Computed values

Crystal	Symmetry	Case	Functional	Remark	Mean outward NN displacement Δr around the defect [angstrom]	Maximum displacement of a host atom from its unrelaxed position [angstrom]
SrPdZnGa2	I-4m2, No. 119	neutral v_Sr center, 25 atoms/cell	r²SCAN	-	-0.038	0.185
SnSi3C2Ge2	P3m1, No. 156	neutral v_Sn center (site 2 of 2), 48 atoms/cell	r²SCAN	-	-0.143	2.361
Co3Cu3Al8	P-1	neutral Co vacancy (13-fold site), 28-atom cell	r²SCAN	-	0.008	0.127
FrNaH2	P4/nmm, No. 129	neutral v_H center (4-fold site), 32 atoms/cell	r²SCAN	-	0.076	0.077
Fe3Al2Si	P6_3/mmc, No. 194	neutral v_Fe center, 36 atoms/cell	GGA-PBEsol	-	-0.010	0.078
Cs2InCrBr6	Fm-3m, No. 225	neutral v_Br center, 30 atoms/cell	HSE	not the ground state	0.073	0.389
Ag2PbGeS4	Ama2, No. 40	neutral Ge_Pb center, 32 atoms/cell	r²SCAN	-	-0.058	0.694
Y2CSe	P6_3/mmc, No. 194	neutral v_Y center, 32 atoms/cell	r²SCAN	-	0.197	0.197
BaO2 (barium peroxide)	Cmce, No. 64	neutral v_O center (site 2 of 2), 24 atoms/cell	r²SCAN	-	-1.169	1.176
UCu2P2O10	C2/m, No. 12	neutral P_Cu center, 30 atoms/cell	GGA-PBEsol	-	0.180	0.677
MnZnSnSe4	Imma, No. 74	neutral Sn_Se center (next to 2 Mn, 1 Sn and 1 Zn), 28 atoms/cell	r²SCAN	-	0.136	0.257
MoPd5	Cmmm	neutral Pd vacancy (site 2 of 3), 36-atom cell	r²SCAN	-	-0.043	0.156